Calculated properties

Task: estimate the rev-vdW-DF2//r²SCAN+rVV10 result for dicobalt hexacarbonyl tert-butylacetylene adsorbed on bare α-quartz SiO2(0001), closed by siloxane bridges (coverage 0.70 per nm², intact) (remark: not checked against measurements).
Answer: E_ad (negative values indicate attraction to the surface) -0.64 eV

Q: What does rev-vdW-DF2 give for cyclo[C(CH2CH3)(SiCl3)CHCHCHCH] adsorbed on Ni/Si-terminated NiSi(010) (axes b < a < c) (remark: this method missed its lab check)?
A: The adsorption energy, with more negative values meaning stronger binding is -2.14 eV and the formation energy relative to CH4(g), SiH4(g), HCl(g) and H2(g) is 2.51 eV.